Simulation summary

* Mo2 Se8 Ti1 W1 (Cm, no. 8): HSEsol density of states N(E) averaged over approximately E$_F$ ± 0.4 eV 0.216 states/eV per atom
* Ir2 Sb1 Y5 (I4/mcm, no. 140): SCAN (remark: doubtful: it includes the strain energy of another functional's geometry) heat of formation -0.97 eV per atom
* Al5 Co1 Cu3 Ni1 (P4mm, no. 99), (110)-oriented surface, film thickness 6.2 Å: r2SCAN meta-GGA maximum local spin moment 1.298 μ_B
* Hf4Co7Ge6 (Im-3m), In substituting for Hf, 1 in 8: r2SCAN+rVV10 density of states N(E) averaged over approximately E$_F$ ± 0.4 eV 0.467 states/eV per atom
* Ba1 Ca4 Sn4 Sr3 (Pm, no. 6): r2SCAN meta-GGA orientationally averaged effective hole mass (harmonic average) 0.395 mₑ, energy relative to the composition-weighted average of BaCaSn and SrCaSn in their Pnma forms 2.962 meV atom⁻¹
* Ni1 Pd3 Se4 (P4$_2$/m, no. 84), Ni$_{i}^{0}$ center, 32-site supercell: v2-sregTM (remark: doubtful: the average over energy may be far from the value at the Fermi level itself, and can even change the other way) density of states N(E) averaged over approximately E$_F$ ± 0.4 eV 0.395 states/eV per atom
* MgPb2S3 (P-3m1): r2SCAN+SOC orientationally averaged effective hole mass (harmonic average) 0.214 mₑ
* Cu3Al (P63/mmc), neutral Al-on-Cu antisite, 24-atom cell: HISS density of states N(E) averaged over approximately E$_F$ ± 0.4 eV 0.222 states/eV per atom